{"compound": "cubic rubidium bromide (100)/trigonal BaMg₂Bi₂(10-11) stack", "method": "r2SCAN+rVV10", "work of separation [J m-2]": 0.384, "minimum interfacial distance [angstrom]": 2.84, "interfacial dipole energy [eV]": -1.51}
{"compound": "trigonal CaMg₂Bi₂(10-11)/trigonal SrMg₂Bi₂(10-11) stack", "method": "r2SCAN+rVV10", "work of separation [J m-2]": 1.01, "minimum interfacial distance [angstrom]": 2.91, "interfacial dipole energy [eV]": 0.200}
{"compound": "P63/mmc Lu(0001) on Fm-3m Mg2Ge(111)", "method": "r2SCAN+rVV10", "remark": "this method failed a lab check: work of separation", "work of separation [J m-2]": 1.67}
{"compound": "Fm-3m Rh(100) on P4/mmm MnGa(110), fit 3", "method": "r2SCAN+rVV10", "work of separation [J m-2]": 5.26, "minimum interfacial distance [angstrom]": 2.53, "interfacial contact potential [eV]": 0.707}
{"compound": "orthorhombic CaAg(010)/orthorhombic AlGaN₂(110) [wurtzite (10-10)] stack", "method": "r2SCAN+rVV10", "remark": "this method failed a lab check: work of separation", "work of separation [J m-2]": 1.81}
{"compound": "hexagonal Ti₂AlC(0001)/trigonal lanthanum oxysulfide (0001) stack", "method": "r2SCAN+rVV10", "remark": "this method failed a lab check: work of separation", "work of separation [J m-2]": 2.30}
{"compound": "P31c Si3N4(10-10) on P-43m Cu3TaS4(110)", "method": "r2SCAN+rVV10", "work of separation [J m-2]": 1.59, "minimum interfacial distance [angstrom]": 1.98, "interfacial dipole energy [eV]": 0.0792}
{"compound": "P-421c Pd4Se(001) on Pnma NiSi(001)", "method": "r2SCAN+rVV10", "work of separation [J m-2]": 4.33, "minimum interfacial distance [angstrom]": 2.31, "interfacial contact potential [eV]": 0.208}
{"compound": "Pnma NaMgF3(010) on I-42m Cu2WS4(001)", "method": "r2SCAN+rVV10", "work of separation [J m-2]": 0.302, "minimum interfacial distance [angstrom]": 2.90, "interfacial dipole energy [eV]": 0.568}
{"compound": "tetragonal K₂MgH₄(001)/perovskite calcium stannate (010) stack", "method": "r2SCAN+rVV10", "work of separation [J m-2]": 1.73, "minimum interfacial distance [angstrom]": 2.00, "interfacial dipole energy [eV]": -3.24}
{"compound": "fcc platinum(111)/fcc copper(111) stack, fit 3", "method": "r2SCAN+rVV10", "work of separation [J m-2]": 4.10, "minimum interfacial distance [angstrom]": 2.42, "interfacial contact potential [eV]": 0.770}
{"compound": "cubic sodium chloride (100)/1:2 ordered perovskite barium magnesium niobate (01-11) stack", "method": "r2SCAN+rVV10", "work of separation [J m-2]": 1.07, "minimum interfacial distance [angstrom]": 2.47, "interfacial dipole energy [eV]": 0.256}
{"compound": "rock-salt sodium iodide (100)/anti-Ruddlesden-Popper Ca₄P₂O(001) stack", "method": "r2SCAN+rVV10", "work of separation [J m-2]": 0.740, "minimum interfacial distance [angstrom]": 3.00, "interfacial dipole energy [eV]": 0.603}
{"compound": "orthorhombic dicobalt silicide (101)/marcasite-type nickel diantimonide (110) stack", "method": "r2SCAN+rVV10", "work of separation [J m-2]": 2.84, "minimum interfacial distance [angstrom]": 2.31, "interfacial contact potential [eV]": 0.259}
{"compound": "cubic titanium nitride (100)/bcc chromium(100) stack", "method": "r2SCAN+rVV10", "work of separation [J m-2]": 3.91, "minimum interfacial distance [angstrom]": 1.98, "interfacial contact potential [eV]": -1.03}
{"compound": "Fm-3m Pd(110) on I4/mcm Mo5Ge3(110), fit 3", "method": "r2SCAN+rVV10", "work of separation [J m-2]": 4.15, "minimum interfacial distance [angstrom]": 2.37, "interfacial contact potential [eV]": -0.0913}
{"compound": "yttrium tantalate (010) (M′-fergusonite type)/niobium(110) interface", "method": "r2SCAN+rVV10", "remark": "this method failed a lab check: a work of adhesion's change between two substrates", "work of separation [J m-2]": 1.62, "work of adhesion Wad (at most 2γ_metal) [J m-2]": 1.62, "contact angle [degrees]": 110}
{"compound": "monoclinic Ta₂Se₃(10-1)/rock-salt sodium hydride (100) stack", "method": "r2SCAN+rVV10", "remark": "this method failed a lab check: work of separation", "work of separation [J m-2]": 0.689}
{"compound": "rock-salt sodium iodide (110)/half-Heusler TmNiSb(110) stack, fit 2", "method": "r2SCAN+rVV10", "work of separation [J m-2]": 1.17, "minimum interfacial distance [angstrom]": 2.78, "interfacial dipole energy [eV]": -1.08}
{"compound": "trigonal magnesium bromide (0001)/trigonal selenium(10-10) stack", "method": "r2SCAN+rVV10", "work of separation [J m-2]": 0.197, "minimum interfacial distance [angstrom]": 3.56, "interfacial dipole energy [eV]": -0.0730}
{"compound": "Fm-3m CaF2(111) on Fm-3m LiBr(100)", "method": "r2SCAN+rVV10", "work of separation [J m-2]": 0.262, "minimum interfacial distance [angstrom]": 1.93, "interfacial dipole energy [eV]": -0.870}
{"compound": "Fm-3m Au(100) on R-3m NaInSe2(10-14)", "method": "r2SCAN+rVV10", "remark": "this method failed a lab check: work of separation", "work of separation [J m-2]": 0.895}
{"compound": "Fm-3m CdF2(110) on I-42d CuInS2(110)", "method": "r2SCAN+rVV10", "work of separation [J m-2]": 1.18, "minimum interfacial distance [angstrom]": 2.11, "interfacial dipole energy [eV]": -0.921}
{"compound": "Fm-3m PbS(100) on R-3m RbDyO2(0001)", "method": "r2SCAN+rVV10", "work of separation [J m-2]": 0.262, "minimum interfacial distance [angstrom]": 3.63, "interfacial dipole energy [eV]": 1.71}